{"compound": "IrPtSn2", "space_group": "P-3m1", "method": "r²SCAN", "electrons per atom (filled shells, Sn 5p)": 2.5, "band centre from the Fermi level (filled shells, Sn 5p) [eV]": -3.85}
{"compound": "NdCu3Fe4O12", "space_group": "Im-3", "method": "r²SCAN+U", "electrons per atom (filled shells, Nd 5d)": 1.2, "band centre from the valence band top (filled shells, Nd 5d) [eV]": -3.15, "electrons per atom (filled shells, Cu 3d)": 9.1, "band centre from the valence band top (filled shells, Cu 3d) [eV]": -3.91, "electrons per atom (filled shells, Fe 3d)": 5.6, "band centre from the valence band top (filled shells, Fe 3d) [eV]": -5.52}
{"compound": "monoclinic V3OF11", "space_group": "P2_1", "method": "r²SCAN+U+rVV10", "electrons per atom (filled shells, V 3d)": 2.7, "band centre from the valence band top (filled shells, V 3d) [eV]": -4.00, "electrons per atom (filled shells, O 2p)": 4.5, "band centre from the valence band top (filled shells, O 2p) [eV]": -3.14, "electrons per atom (filled shells, F 2p)": 5.5, "band centre from the valence band top (filled shells, F 2p) [eV]": -3.67}
{"compound": "triclinic RhCu2TeO6", "space_group": "P-1", "method": "r²SCAN+U", "electrons per atom (filled shells, Te 5p)": 1.3, "band centre from the valence band top (filled shells, Te 5p) [eV]": -6.62, "electrons per atom (filled shells, O 2p)": 5.0, "band centre from the valence band top (filled shells, O 2p) [eV]": -4.30}
{"compound": "orthorhombic intermetallic VCrCoIr", "space_group": "Pmmm", "method": "r²SCAN", "electrons per atom (filled shells, V 3d)": 3.9, "band centre from the Fermi level (filled shells, V 3d) [eV]": -2.59, "electrons per atom (filled shells, Cr 3d)": 5.1, "band centre from the Fermi level (filled shells, Cr 3d) [eV]": -2.24, "electrons per atom (filled shells, Co 3d)": 7.7, "band centre from the Fermi level (filled shells, Co 3d) [eV]": -2.54}
{"compound": "orthorhombic La3Al3Ge2 (lanthanum aluminum germanide)", "space_group": "Cmcm", "method": "r²SCAN", "electrons per atom (filled shells, La 5d)": 2.2, "band centre from the Fermi level (filled shells, La 5d) [eV]": -1.82, "electrons per atom (filled shells, La 4f)": 0.1, "band centre from the Fermi level (filled shells, La 4f) [eV]": -1.69, "electrons per atom (filled shells, Al 3p)": 2.0, "band centre from the Fermi level (filled shells, Al 3p) [eV]": -2.49}
{"compound": "TiSn7O16", "space_group": "Immm", "method": "r²SCAN", "electrons per atom (filled shells, O 2p)": 5.0, "band centre from the valence band top (filled shells, O 2p) [eV]": -2.50}
{"compound": "Ti4ZnGa3", "space_group": "Fmmm", "method": "r²SCAN", "electrons per atom (filled shells, Ti 3d)": 3.0, "band centre from the Fermi level (filled shells, Ti 3d) [eV]": -1.41, "electrons per atom (filled shells, Zn 3d)": 9.9, "band centre from the Fermi level (filled shells, Zn 3d) [eV]": -7.40, "electrons per atom (filled shells, Ga 4s)": 1.2, "band centre from the Fermi level (filled shells, Ga 4s) [eV]": -6.93}
{"compound": "rock-salt LaTe", "space_group": "Fm-3m", "method": "r²SCAN+rVV10", "electrons per atom (filled shells, La 5d)": 2.2, "electrons per atom (filled shells, La 4f)": 0.2, "band centre from the Fermi level (filled shells, La 4f) [eV]": -1.90, "electrons per atom (filled shells, Te 5s)": 1.6, "band centre from the Fermi level (filled shells, Te 5s) [eV]": -12.26, "electrons per atom (filled shells, Te 5p)": 4.4}
{"compound": "hexagonal Zr4AuSnC2 (zirconium gold tin carbide)", "space_group": "P-6m2", "method": "r²SCAN", "electrons per atom (filled shells, Sn 5p)": 2.8, "band centre from the Fermi level (filled shells, Sn 5p) [eV]": -2.93, "electrons per atom (filled shells, C 2p)": 3.3, "band centre from the Fermi level (filled shells, C 2p) [eV]": -3.29}
{"compound": "Y3RuZn2", "space_group": "Cmmm", "method": "r²SCAN", "electrons per atom (filled shells, Y 4d)": 2.3, "band centre from the Fermi level (filled shells, Y 4d) [eV]": -1.79, "electrons per atom (filled shells, Ru 4d)": 7.5, "band centre from the Fermi level (filled shells, Ru 4d) [eV]": -1.77, "electrons per atom (filled shells, Zn 3d)": 9.9, "band centre from the Fermi level (filled shells, Zn 3d) [eV]": -7.21}
{"compound": "rhombohedral intermetallic La2TaIr3", "space_group": "R-3m", "method": "r²SCAN", "electrons per atom (filled shells, Ir 5d)": 7.9, "band centre from the Fermi level (filled shells, Ir 5d) [eV]": -2.87}
{"compound": "tetragonal La5GeSi2", "space_group": "I4/mcm", "method": "r²SCAN", "electrons per atom (filled shells, La 5d)": 2.2, "band centre from the Fermi level (filled shells, La 5d) [eV]": -1.58, "electrons per atom (filled shells, La 4f)": 0.1, "band centre from the Fermi level (filled shells, La 4f) [eV]": -1.27, "electrons per atom (filled shells, Ge 4s)": 1.4, "band centre from the Fermi level (filled shells, Ge 4s) [eV]": -7.93}
{"compound": "trigonal BiAuTe (bismuth gold telluride)", "space_group": "P3m1", "method": "r²SCAN+rVV10", "electrons per atom (filled shells, Bi 6s)": 1.9, "band centre from the Fermi level (filled shells, Bi 6s) [eV]": -11.14, "electrons per atom (filled shells, Bi 6p)": 3.0, "band centre from the Fermi level (filled shells, Bi 6p) [eV]": -3.45, "electrons per atom (filled shells, Au 5d)": 9.6, "band centre from the Fermi level (filled shells, Au 5d) [eV]": -5.00}
{"compound": "Ba3In8Al3", "space_group": "C2/m", "method": "r²SCAN", "electrons per atom (filled shells, Al 3p)": 2.2, "band centre from the Fermi level (filled shells, Al 3p) [eV]": -2.70}
{"compound": "monoclinic BiTl3I4Br2", "space_group": "C2", "method": "r²SCAN+rVV10", "electrons per atom (filled shells, I 5p)": 5.2, "band centre from the valence band top (filled shells, I 5p) [eV]": -1.63, "electrons per atom (filled shells, Br 4p)": 5.4, "band centre from the valence band top (filled shells, Br 4p) [eV]": -2.24}
{"compound": "rhombohedral CdMn2SnO6 (cadmium manganese tin oxide)", "space_group": "R3", "method": "r²SCAN+U", "electrons per atom (filled shells, Cd 4d)": 9.9, "band centre from the valence band top (filled shells, Cd 4d) [eV]": -7.49, "electrons per atom (filled shells, Mn 3d)": 4.9, "band centre from the valence band top (filled shells, Mn 3d) [eV]": -3.79, "electrons per atom (filled shells, Sn 5s)": 0.6, "band centre from the valence band top (filled shells, Sn 5s) [eV]": -7.38}
{"compound": "tetragonal intermetallic Mg14AgSn", "space_group": "P4/mmm", "method": "r²SCAN", "electrons per atom (filled shells, Ag 4d)": 9.9, "band centre from the Fermi level (filled shells, Ag 4d) [eV]": -5.14, "electrons per atom (filled shells, Sn 5s)": 1.8, "band centre from the Fermi level (filled shells, Sn 5s) [eV]": -7.55, "electrons per atom (filled shells, Sn 5p)": 4.2, "band centre from the Fermi level (filled shells, Sn 5p) [eV]": -2.95}
{"compound": "orthorhombic RbPtPaS3 (rubidium platinum protactinium sulfide)", "space_group": "Cmcm", "method": "r²SCAN+rVV10", "electrons per atom (filled shells, Rb 4p)": 6.0, "band centre from the valence band top (filled shells, Rb 4p) [eV]": -11.43, "electrons per atom (filled shells, Pt 5d)": 8.8, "band centre from the valence band top (filled shells, Pt 5d) [eV]": -3.08, "electrons per atom (filled shells, Pa 6d)": 2.9, "electrons per atom (filled shells, Pa 5f)": 1.7}
{"compound": "monoclinic intermetallic Mg3In2Ga4", "space_group": "C2/c", "method": "r²SCAN", "electrons per atom (filled shells, Ga 4p)": 2.4, "band centre from the Fermi level (filled shells, Ga 4p) [eV]": -3.41}
{"compound": "LuV6Sn6", "space_group": "P6/mmm", "method": "r²SCAN", "electrons per atom (filled shells, Sn 5s)": 1.4, "band centre from the Fermi level (filled shells, Sn 5s) [eV]": -7.72, "electrons per atom (filled shells, Sn 5p)": 2.9, "band centre from the Fermi level (filled shells, Sn 5p) [eV]": -3.06}
{"compound": "triclinic C28H28CuN14", "space_group": "P-1", "method": "r²SCAN+rVV10", "electrons per atom (filled shells, H 1s)": 0.7, "band centre from the valence band top (filled shells, H 1s) [eV]": -7.03}
{"compound": "orthorhombic YBaON", "space_group": "Pca2_1", "method": "r²SCAN", "electrons per atom (filled shells, N 2p)": 4.3, "band centre from the valence band top (filled shells, N 2p) [eV]": -0.76}
{"compound": "monoclinic RbTlNpTe3 (rubidium thallium neptunium telluride)", "space_group": "P2_1/m", "method": "r²SCAN+rVV10", "electrons per atom (filled shells, Rb 4p)": 6.0, "band centre from the Fermi level (filled shells, Rb 4p) [eV]": -11.50, "electrons per atom (filled shells, Tl 6s)": 1.6, "band centre from the Fermi level (filled shells, Tl 6s) [eV]": -5.44, "electrons per atom (filled shells, Tl 6p)": 1.6, "electrons per atom (filled shells, Np 6d)": 2.2}
{"compound": "HfMnRh4Zn2", "space_group": "P4/mmm", "method": "r²SCAN", "electrons per atom (filled shells, Hf 5d)": 3.0, "band centre from the Fermi level (filled shells, Hf 5d) [eV]": -3.09, "electrons per atom (filled shells, Mn 3d)": 5.5, "band centre from the Fermi level (filled shells, Mn 3d) [eV]": -2.78, "electrons per atom (filled shells, Rh 4d)": 8.5, "band centre from the Fermi level (filled shells, Rh 4d) [eV]": -2.48}
{"compound": "tetragonal HfK2Br5Cl", "space_group": "I4mm", "method": "r²SCAN+rVV10", "electrons per atom (filled shells, K 3p)": 6.0, "band centre from the valence band top (filled shells, K 3p) [eV]": -12.47, "electrons per atom (filled shells, Hf 5d)": 2.5, "electrons per atom (filled shells, Br 4p)": 5.5, "band centre from the valence band top (filled shells, Br 4p) [eV]": -1.53, "electrons per atom (filled shells, Cl 3p)": 5.5}
{"compound": "Nb3Sb(PO4)6", "space_group": "R3", "method": "r²SCAN", "electrons per atom (filled shells, P 3p)": 1.0, "band centre from the valence band top (filled shells, P 3p) [eV]": -6.53, "electrons per atom (filled shells, O 2p)": 5.0, "band centre from the valence band top (filled shells, O 2p) [eV]": -4.33}
{"compound": "monoclinic K2GaPuBr6 (potassium gallium plutonium bromide)", "space_group": "P2_1/c", "method": "r²SCAN+U", "electrons per atom (filled shells, K 3p)": 6.0, "band centre from the valence band top (filled shells, K 3p) [eV]": -13.12, "electrons per atom (filled shells, Ga 4s)": 1.9, "band centre from the valence band top (filled shells, Ga 4s) [eV]": -3.15, "electrons per atom (filled shells, Ga 4p)": 0.9, "electrons per atom (filled shells, Pu 6d)": 1.9}
{"compound": "rhombohedral TlAg2InCl6 (thallium silver indium chloride)", "space_group": "R3", "method": "r²SCAN+rVV10", "electrons per atom (filled shells, Tl 6s)": 2.0, "band centre from the valence band top (filled shells, Tl 6s) [eV]": -3.56, "electrons per atom (filled shells, Tl 6p)": 0.7, "electrons per atom (filled shells, Ag 4d)": 9.9, "band centre from the valence band top (filled shells, Ag 4d) [eV]": -1.94, "electrons per atom (filled shells, In 5s)": 0.8}
{"compound": "cubic V3Zn2C (vanadium zinc carbide)", "space_group": "P4_132", "method": "r²SCAN", "electrons per atom (filled shells, V 3d)": 4.0, "band centre from the Fermi level (filled shells, V 3d) [eV]": -1.71, "electrons per atom (filled shells, Zn 3d)": 9.9, "band centre from the Fermi level (filled shells, Zn 3d) [eV]": -7.25, "electrons per atom (filled shells, C 2p)": 3.4, "band centre from the Fermi level (filled shells, C 2p) [eV]": -3.81}
{"compound": "tetragonal HfRb2BrCl5", "space_group": "I4mm", "method": "r²SCAN+rVV10", "electrons per atom (filled shells, Rb 4p)": 6.0, "band centre from the valence band top (filled shells, Rb 4p) [eV]": -8.92, "electrons per atom (filled shells, Hf 5d)": 2.5, "electrons per atom (filled shells, Br 4p)": 5.5, "band centre from the valence band top (filled shells, Br 4p) [eV]": -1.03, "electrons per atom (filled shells, Cl 3p)": 5.5}
{"compound": "tetragonal LiLaF4 (lithium lanthanum fluoride)", "space_group": "I4_1/a", "method": "r²SCAN", "electrons per atom (filled shells, La 5d)": 0.9, "band centre from the valence band top (filled shells, La 5d) [eV]": -1.71, "electrons per atom (filled shells, La 4f)": 0.2, "band centre from the valence band top (filled shells, La 4f) [eV]": -0.96, "electrons per atom (filled shells, F 2p)": 5.6, "band centre from the valence band top (filled shells, F 2p) [eV]": -0.97}